Compound & System & Theory & Remark & Initial-state In 1s core-level binding energy shift relative to the In average in the defect-free film [eV] & ΔE$_B$(In 1s, initial state) with respect to the same site in the defect-free cell [eV] \\
\hline
amorphous InGaZnO$_4$ & In atom (bonded to 5 O; to 4 O without the defect; 3.04 Å from the defect) at an O vacancy holding one H (charge +1; as H on metal; the missing O was bonded to 2 In and 1 Ga; nearest metals Ga at 1.8 Å, In at 2.2 Å, In at 3.0 Å, Ga at 3.7 Å and Ga at 3.7 Å) & r2SCAN & not checked against measurements; a learned potential made the glass; without the cell's charged background, about 0.2 eV higher per unit of positive charge; with the core hole its sign may differ & 0.01 & 0.15 \\
amorphous mixed oxide of indium, gallium and zinc in the atomic proportions 5:1:6 & In atom (bonded to 6 O; to 5 O without the defect; 2.94 Å from the defect) at an O vacancy holding two H (charge +2; as one H on metal and a hydroxyl; the missing O was bonded to 3 In; nearest metals In at 2.0 Å, In at 2.3 Å, In at 2.6 Å, In at 2.9 Å and In at 3.3 Å) & r2SCAN & not checked against measurements; a learned potential made the glass; without the cell's charged background, about 0.2 eV higher per unit of positive charge; with the core hole its sign may differ & 0.32 & 0.12 \\
amorphous mixed oxide of indium, gallium and zinc in the atomic proportions 4:1:1 & In atom (bonded to 5 O; 3.71 Å from the defect) at interstitial H (charge -1; as a hydroxyl; nearest metals Zn at 2.2 Å, In at 2.4 Å, In at 2.6 Å, Ga at 2.7 Å and Zn at 3.2 Å) & r2SCAN & not checked against measurements; a learned potential made the glass; the structure isn't a minimum in HSE06; metals trap two of the electrons, and in HSE06 such forms are almost never as stable as charge +1; includes a lasting rearrangement of the glass; without the cell's charged background, about 0.2 eV higher per unit of positive charge; with the core hole its sign may differ & 0.10 & 0.14 \\
amorphous mixed oxide of indium, gallium and zinc in the atomic proportions 2:1:1 & In atom (with a share of the trapped electrons; neighbours O at 2.09, 2.13, 2.18 and 2.41 Å; nearest metal In at 2.86 Å; 1.47 Å from the defect) at an O vacancy (charge 0; the missing O was bonded to 3 In and 1 Ga; nearest metals In at 1.5 Å, In at 1.9 Å, Ga at 2.4 Å, In at 2.8 Å and Zn at 3.2 Å) & r2SCAN & not checked against measurements; a learned potential made the glass; includes a lasting rearrangement of the glass; with the core hole its sign may differ & 0.31 & 0.57 \\